r²SCAN+rVV10 predicts that MoTa3Se2 [No. 99] has a ΔEf of -0.50 eV/atom.